compound & system & functional & remark & work function with the adsorbate [eV] \\
\hline
Ru(0001) with a quarter monolayer of atomic oxygen adsorbed at hcp hollows in a (2×2) arrangement & intact adsorbed NH3, surface coverage 0.99 nm⁻² & r²SCAN on r²SCAN+rVV10 geometries & - & 4.39 \\
uncovered (111) face of copper & intact adsorbed imidazole, surface coverage 1.14 nm⁻² & r²SCAN on r²SCAN+rVV10 geometries & - & 2.75 \\
pristine NiSi(010) in the Pnma setting with b as the smallest lattice parameter & intact adsorbed AsH3, surface coverage 0.89 nm⁻² & r²SCAN on r²SCAN+rVV10 geometries & the thin slab distorts; the surface is metastable, as it has a lower form; at best metastable, as a reacted form is lower & 4.24 \\
uncovered (110) face of molybdenum & adsorbed product of the step OMe* → O* + CH3* (earlier: OMe is adsorbed alone), surface coverage 0.89 nm⁻² & r²SCAN on r²SCAN+rVV10 geometries & the product may have lower forms & 4.38 \\
clean NiAl(110) surface & intact adsorbed MeOH, surface coverage 1.08 nm⁻² & r²SCAN on r²SCAN+rVV10 geometries & - & 3.81 \\
bare CoSi2(111), ending in a Si-Co-Si trilayer & intact adsorbed CF3, coverage 0.91 per nm² & r²SCAN on r²SCAN+rVV10 geometries & at best metastable, as a reacted form is lower & 5.60 \\
uncovered (111) face of rhodium & reacted HBr (split into Br (on Rh) and H (on Rh)), surface coverage 1.01 nm⁻² & r²SCAN on r²SCAN+rVV10 geometries & other products may be lower & 5.04 \\
TiN(111) slab capped by a complete O plane in place of the next N plane, with one O–H bond per three capping O atoms & adsorbed product of the step O-H* + Hf(NMe2)4 → O-Hf(NMe2)3* + HNMe2, surface coverage 1.08 nm⁻² & r²SCAN on r²SCAN+rVV10 geometries & an idealized termination; the product may have lower forms & 3.35 \\